{"compound": "Pt3Ag5", "space_group": "Cmmm", "method": "EAM (force field)", "incompressibility [GPa]": 146}